disilazane adsorbed on α-cristobalite SiO2(101) with 4.9 single silanols per nm², coverage 0.61 per nm², intact
functional: ωB97M-V//r²SCAN+rVV10
remark: the same calculation in r2SCAN+rVV10 missed its lab check
adsorption energy, negative when adsorption is favourable: -0.61 eV